Computed values

LDA (VWN) gives PdAu in R-3m (under -0.5% of biaxial strain in the (0001) plane ({111} on the underlying cubic axes)) (remark: doubtful) an average DOS within approximately ±0.4 eV of the Fermi level of 0.655 states/eV per atom. HSE06@PBE gives 3R-tungsten disulphide in R3m, rhombohedral a theoretical Eg of 1.5 eV. Experiment gives WS2 (R3m) an optical gap of 2.07 eV (3R). HSE06@PBE predicts that a free-standing 2D crystal of monoclinic BiSb3Se4Te2 in Pm, monoclinic (2 layers) has a theoretical Eg of 0.8 eV. DFT (PBEsol) gives B2 CdAg(110) surface (14.1 Å film) a γ_surf of 0.9 J m-2. DFT-LDA predicts that a free-standing 2D crystal of orthorhombic Ge2TeSe in Pmc2_1, orthorhombic (1 layer) (remark: doubtful) has an electron effective mass m* of 0.11 m₀. r2SCAN meta-GGA gives alpha-lithia (remark: doubtful: it includes the strain energy of another functional's geometry) a ΔHf of -1.9 eV/atom. As measured, Li2O (Fm-3m) has a formation enthalpy of -142.4 kcal/mol (fluorite type, 298 K). DFT (PBE) gives monoclinic SnGeSi4O12 in C2, monoclinic a hole conductivity effective mass (directional harmonic mean) of 3.323 m₀ and a ΔH_mix relative to SnSi2O6 (C2/c) and GeSi2O6 (C2/c) of 7.492 meV/atom. DFT (PBEsol) predicts that trigonal Ni2Co(0001) surface in P-3m1, trigonal (18.0 Å film) has an average nearest-neighbour interatomic distance of 2.437 Å, a film thickness t from the outermost nuclear positions of 15.99 Å and a minimum interatomic distance of 2.424 Å. DFT-LDA predicts that rhombohedral PbCaS2 in R-3m, rhombohedral (remark: doubtful: it includes the strain energy of another functional's geometry) has a ΔHf of -1.5 eV/atom. MACE-MPA-0 (machine-learned potential) predicts that orthorhombic iron orthoniobate in Cmmm, orthorhombic (remark: not the ground state; without LO-TO splitting) has a highest-frequency Γ mode without LO–TO splitting of 741 cm^-1. In experiments on FeNbO4 (monoclinic, P2/c), the highest zone-centre phonon is 818 cm⁻¹ (Ag, highest Raman-active mode, Raman spectroscopy). PET-OMAD-S (machine-learned potential) predicts that the neutral sulfur vacancy (site 1 of 3) in 6H-zinc(II) sulfide (36-atom cell, Zn-rich) has a ΔEf of 2.0 eV. AM05 gives c-boron monophosphide(110) surface (11.2 Å film) (remark: doubtful: it includes the strain energy of another functional's geometry) a γ_surf of 2.2 J m-2.